Compound; Symmetry; Case; Method; Volume per atom [A^3/atom]
Sc3LuC2F4; Cm, No. 8; -; SevenNet-l3i5+D3(BJ) (machine-learned potential); 13
ordered NbSe0.75S0.25; P-6m2, No. 187; at 15 GPa; HSE12s+SOC; 16